Simulation summary

Task: estimate the WC result for Sb2GaP2As (Imm2).
Answer: wavenumber of the lowest-lying optical phonon at the Brillouin zone centre (negative if imaginary) -38.61 cm-1